First-principles data

SevenNet-l3i5 (machine-learned potential) gives LaPtGa<sub>2</sub>Ge (space group Fmm2) an energy of mixing from LaPtGa3 and LaPtGe3 in the I4mm structure of -30.31 meV/atom.